Task: estimate the HSE06 result for an O vacancy near the interface of SiO2 on 4H-SiC(11-20) (4.7 Å into the amorphous SiO2 from interface 2, at a site bonded to 2 Si) (remark: one site in one model; shallow levels aren't counted).
Answer: stable charge with the Fermi level at the VBM of 4H-SiC 2 e and stable charge with the Fermi level at the CBM of 4H-SiC 0.00 e